| formula | symmetry | system | method | remark | result |
|---|---|---|---|---|---|
| HfTi2TaO8 | Pmmm, no. 47 | - | SevenNet-l3i5 (machine-learned potential) | - | bulk modulus 209 GPa |
| RbLaSn2O6 | P4/mmm, no. 123 | (100)-plane biaxial strain: +1.5% | HSE06@PBE | - | computed E_g 2.7 eV |
| Bi2Sb2S3Se3 | R3m, no. 160 | under 1 GPa pressure | PBE+D3(BJ) | doubtful: the gap is so narrow that the bands may be inverted | electron effective mass 0.18 mₑ |
| Cs2CuScCl6 | P-3m1 | on the lattice of Cs2CuAlCl6 | DFT-LDA | - | computed lowest direct band-gap energy E_dir 1.751 eV |
| BaMn2Sb2 | I4/mmm, no. 139 | same cell size and shape as BaMn2As2 | DFT (PBEsol) | - | average nearest-neighbor distance ⟨d_NN⟩ 2.689 Å; average distance from the Sb site to its 4 nearest neighbors 2.534 Å |
| LiMnAsO5 | P-1, no. 2 | - | r2SCAN meta-GGA | - | largest single-site spin moment (m_max) 2.880 μB |
| EuSrS2 | P4/mmm, no. 123 | - | r2SCAN meta-GGA | - | magnetization M 1.7 Bohr magnetons per atom |
| delafossite CuTaN2 | - | - | GLLB-SC | - | reciprocal of the direction-averaged inverse hole effective mass 0.425 mₑ |